DFT (r2SCAN) run on Al [Fm-3m], Cu-S pair (Cu on Al's site and S off-centre on a vacant Al site), 108-site supercell, 3.11 Å apart, on lattice sites 2.82 Å apart, sharing no host neighbours, S beside 3 Al finished: shortest S-Al distance = 2.35 Å, displacement of S off the lattice site = 0.69 Å